PBEsol run on Co_Al at the Σ11 (113)[1-10] STGB in L1₂ Al₃Sc, 1.81 solute atoms per nm² (remark: the solute's site lies off the boundary plane; the functionals differ on the solute's moment) finished: magnetic moment of the Co solute = 0.50 μB